DFT results

[r²SCAN] orthorhombic Zn5HgS3Se3 (Pmm2, No. 25), As incorporated on the S sublattice (AsS) (site 2 of 3), substituted fraction x = 1/6: lattice constant a = 3.945 Å, lattice constant b = 3.962 Å, lattice constant c = 17.15 Å, mean distance from the doped site to its 4 nearest neighbours = 2.406 Å, change in volume per atom = 1.118 %